DFT results

Task: estimate the ωB97M-V//r2SCAN+rVV10 result for the reaction In* + 3 F* + 2 CH3OH(g) → In vacancy + InF(OCH3)2(g) + 2 HF(g) at a top In atom (originally bonded to 6 F) on InF3(01-12) (1.17 nm² cell) (remark: r2SCAN+rVV10 missed its lab check on which materials etch).
Answer: overall reaction energy per atom removed 5.53 eV

Q: What does RPBE//r2SCAN+rVV10 give for the reaction La* + 3 F* + 2 HBr(g) → La vacancy + LaFBr2(g) + 2 HF(g) at a top La atom (originally bonded to 9 F) on (0001) LaF3 surface (periodic surface cell, 1.33 nm² in area) (remark: r2SCAN+rVV10 missed its lab check on which materials etch)?
A: The overall reaction energy per atom removed is 3.11 eV.

Task: estimate the RPBE//r2SCAN+rVV10 result for the reaction Zr* + 4 F* + HBr(g) → Zr vacancy + ZrF3Br(g) + HF(g) at a top Zr atom (originally bonded to 6 F) on beta-ZrF4 (100) (periodic surface cell, 1.54 nm² in area) (remark: r2SCAN+rVV10 missed its lab check on which materials etch).
Answer: overall reaction energy per atom removed 0.88 eV

Q: What does RPBE//r2SCAN+rVV10 give for the reaction Zr* + 4 F* + 2 NH3(g) → Zr vacancy + ZrF4(NH3)2(g) at a top Zr atom (originally bonded to already come out onto the surface, 6.4 Å from its site, and has 6 F) on fluorinated (-111)-oriented slab of monoclinic ZrO2 with 18.0 × 10¹⁴ fluorine atoms per cm² (with surface reconstruction, 1.33 nm² surface cell) (remark: not checked against measurements; the surface has many rebuilt forms, and lower ones may exist; the surface is metastable, as it has a lower form)?
A: The overall reaction energy per atom removed is -0.24 eV.